Computed values

YIrSn (space group Pnma), r2SCAN structure, axes b < a < c | LAK + Boltzmann transport with a constant mean free path (remark: not checked against measurements) | transverse orbital magnetoresistance ratio averaged over three axes for field times mean free path of 100 T nm 2.4 % | transverse orbital magnetoresistance ratio averaged over three axes for field times mean free path of 1000 T nm 49 % | three-axis-averaged longitudinal orbital magnetoresistance at Bλ = 100 T·nm 1.0 % | three-axis-averaged longitudinal orbital magnetoresistance at Bλ = 1000 T·nm 17 %
Ti₆Ge₅ (space group Ibam), r2SCAN-relaxed structure, c < a < b | PBEsol + Boltzmann transport with a constant mean free path (remark: not checked against measurements) | transverse orbital magnetoresistance ratio averaged over three axes for field times mean free path of 100 T nm 4.8 % | transverse orbital magnetoresistance ratio averaged over three axes for field times mean free path of 1000 T nm 97 % | three-axis-averaged longitudinal orbital magnetoresistance at Bλ = 100 T·nm 2.2 % | three-axis-averaged longitudinal orbital magnetoresistance at Bλ = 1000 T·nm 32 %
Lu₃Pd₂Ga₉ (space group Immm), r2SCAN-optimized geometry with lattice parameters a < b < c | r2SCAN + Boltzmann transport with a constant mean free path (remark: not checked against measurements) | transverse orbital magnetoresistance ratio averaged over three axes for field times mean free path of 100 T nm 3.6 % | transverse orbital magnetoresistance ratio averaged over three axes for field times mean free path of 1000 T nm 82 % | three-axis-averaged longitudinal orbital magnetoresistance at Bλ = 100 T·nm 1.4 % | three-axis-averaged longitudinal orbital magnetoresistance at Bλ = 1000 T·nm 19 %
YMgAg (space group P6̄2m), r2SCAN-optimized geometry | r2SCAN + Boltzmann transport with a constant mean free path (remark: not checked against measurements) | transverse orbital magnetoresistance ratio averaged over three axes for field times mean free path of 100 T nm 1.9 % | transverse orbital magnetoresistance ratio averaged over three axes for field times mean free path of 1000 T nm 44 % | three-axis-averaged longitudinal orbital magnetoresistance at Bλ = 100 T·nm 1.1 % | three-axis-averaged longitudinal orbital magnetoresistance at Bλ = 1000 T·nm 19 %
LuAgPb (space group P6̄2m), r2SCAN-optimized geometry | PBEsol + Boltzmann transport with a constant mean free path (remark: not checked against measurements) | transverse orbital magnetoresistance ratio averaged over three axes for field times mean free path of 100 T nm 2.1 % | transverse orbital magnetoresistance ratio averaged over three axes for field times mean free path of 1000 T nm 73 % | three-axis-averaged longitudinal orbital magnetoresistance at Bλ = 100 T·nm 0.67 % | three-axis-averaged longitudinal orbital magnetoresistance at Bλ = 1000 T·nm 14 %
LiPtIn₂ (space group Fm3̄m), r2SCAN-optimized geometry | PBEsol + Boltzmann transport with a constant mean free path (remark: not checked against measurements) | transverse orbital magnetoresistance ratio averaged over three axes for field times mean free path of 100 T nm 1.1 % | transverse orbital magnetoresistance ratio averaged over three axes for field times mean free path of 1000 T nm 28 % | three-axis-averaged longitudinal orbital magnetoresistance at Bλ = 100 T·nm 1.0 % | three-axis-averaged longitudinal orbital magnetoresistance at Bλ = 1000 T·nm 21 %
stannite-type Cu₂HgSnTe₄, r2SCAN-optimized geometry | r2SCAN + Boltzmann transport with a constant mean free path (remark: not checked against measurements; without dispersion, so weakly bound layers or chains may lie too far apart; its Fermi surface is small, so slight doping could change this greatly; it has a gap, or nearly one, in some functional, so may be no metal) | transverse orbital magnetoresistance ratio averaged over three axes for field times mean free path of 100 T nm 7.4 % | transverse orbital magnetoresistance ratio averaged over three axes for field times mean free path of 1000 T nm 330 % | three-axis-averaged longitudinal orbital magnetoresistance at Bλ = 100 T·nm 1.8 % | three-axis-averaged longitudinal orbital magnetoresistance at Bλ = 1000 T·nm 11 %
LiRh₂Si₂ (space group P4/mbm), r2SCAN-optimized geometry | HSE06 + Boltzmann transport with a constant mean free path (remark: not checked against measurements) | transverse orbital magnetoresistance ratio averaged over three axes for field times mean free path of 100 T nm 1.8 % | transverse orbital magnetoresistance ratio averaged over three axes for field times mean free path of 1000 T nm 38 % | three-axis-averaged longitudinal orbital magnetoresistance at Bλ = 100 T·nm 0.85 % | three-axis-averaged longitudinal orbital magnetoresistance at Bλ = 1000 T·nm 17 %
Os₄Al₁₃ (space group C2/m), r2SCAN-relaxed structure, b < c < a | PBEsol + Boltzmann transport with a constant mean free path (remark: not checked against measurements) | transverse orbital magnetoresistance ratio averaged over three axes for field times mean free path of 100 T nm 1.8 % | transverse orbital magnetoresistance ratio averaged over three axes for field times mean free path of 1000 T nm 45 % | three-axis-averaged longitudinal orbital magnetoresistance at Bλ = 100 T·nm 0.95 % | three-axis-averaged longitudinal orbital magnetoresistance at Bλ = 1000 T·nm 20 %
YNi₃Ga₂ (space group P6/mmm), r2SCAN-optimized geometry | PBEsol + Boltzmann transport with a constant mean free path (remark: not checked against measurements) | transverse orbital magnetoresistance ratio averaged over three axes for field times mean free path of 100 T nm 3.5 % | transverse orbital magnetoresistance ratio averaged over three axes for field times mean free path of 1000 T nm 89 % | three-axis-averaged longitudinal orbital magnetoresistance at Bλ = 100 T·nm 1.9 % | three-axis-averaged longitudinal orbital magnetoresistance at Bλ = 1000 T·nm 34 %
CaGaGe (space group P63/mmc), r2SCAN structure | PBEsol + Boltzmann transport with a constant mean free path (remark: not checked against measurements) | transverse orbital magnetoresistance ratio averaged over three axes for field times mean free path of 100 T nm 1.6 % | transverse orbital magnetoresistance ratio averaged over three axes for field times mean free path of 1000 T nm 54 % | three-axis-averaged longitudinal orbital magnetoresistance at Bλ = 100 T·nm 0.57 % | three-axis-averaged longitudinal orbital magnetoresistance at Bλ = 1000 T·nm 13 %
LuRu (space group Pm3̄m), r2SCAN-optimized geometry | HSE06 + Boltzmann transport with a constant mean free path (remark: not checked against measurements) | transverse orbital magnetoresistance ratio averaged over three axes for field times mean free path of 100 T nm 1.0 % | transverse orbital magnetoresistance ratio averaged over three axes for field times mean free path of 1000 T nm 19 % | three-axis-averaged longitudinal orbital magnetoresistance at Bλ = 100 T·nm 0.33 % | three-axis-averaged longitudinal orbital magnetoresistance at Bλ = 1000 T·nm 7.5 %
alpha-hafnium, r2SCAN-optimized geometry | r2SCAN + spin-orbit coupling + Boltzmann transport with a constant mean free path (remark: not checked against measurements) | transverse orbital magnetoresistance ratio averaged over three axes for field times mean free path of 100 T nm 0.59 % | transverse orbital magnetoresistance ratio averaged over three axes for field times mean free path of 1000 T nm 22 % | three-axis-averaged longitudinal orbital magnetoresistance at Bλ = 100 T·nm 0.047 % | three-axis-averaged longitudinal orbital magnetoresistance at Bλ = 1000 T·nm 1.2 %
Ta₅Ge₃B (space group P6₃/mcm), r2SCAN-optimized geometry | LAK + Boltzmann transport with a constant mean free path (remark: not checked against measurements) | transverse orbital magnetoresistance ratio averaged over three axes for field times mean free path of 100 T nm 4.1 % | transverse orbital magnetoresistance ratio averaged over three axes for field times mean free path of 1000 T nm 93 % | three-axis-averaged longitudinal orbital magnetoresistance at Bλ = 100 T·nm 2.1 % | three-axis-averaged longitudinal orbital magnetoresistance at Bλ = 1000 T·nm 29 %
HfNiAl (space group P6̄2m), r2SCAN-optimized geometry | PBEsol + Boltzmann transport with a constant mean free path (remark: not checked against measurements) | transverse orbital magnetoresistance ratio averaged over three axes for field times mean free path of 100 T nm 1.2 % | transverse orbital magnetoresistance ratio averaged over three axes for field times mean free path of 1000 T nm 41 % | three-axis-averaged longitudinal orbital magnetoresistance at Bλ = 100 T·nm 0.47 % | three-axis-averaged longitudinal orbital magnetoresistance at Bλ = 1000 T·nm 14 %
zirconium monochloride (space group R3̄m), r2SCAN-optimized geometry | r2SCAN + spin-orbit coupling + Boltzmann transport with a constant mean free path (remark: not checked against measurements; without dispersion, so weakly bound layers or chains may lie too far apart; the lattice has imaginary phonons at 295 K in one or more functionals) | transverse orbital magnetoresistance ratio averaged over three axes for field times mean free path of 100 T nm 1.4 % | transverse orbital magnetoresistance ratio averaged over three axes for field times mean free path of 1000 T nm 75 % | three-axis-averaged longitudinal orbital magnetoresistance at Bλ = 100 T·nm 0.32 % | three-axis-averaged longitudinal orbital magnetoresistance at Bλ = 1000 T·nm 2.4 %